Simulation summary

CuCaF$_5$ (C2/c, no. 15), Sc replacing Ca (Sc$_\text{Ca}$), 1 in 4 | Hartree-Fock (remark: not the ground state) | net spin magnetization integrated over the cell: 7 μ_B | maximum site-projected spin moment: 1.778 μ_B
B20 AlPt (P2$_1$3, no. 198), Mo replacing Al (Mo$_\text{Al}$), 1 in 16 | r2SCAN (remark: doubtful) | net spin magnetization integrated over the cell: 1.701 μ_B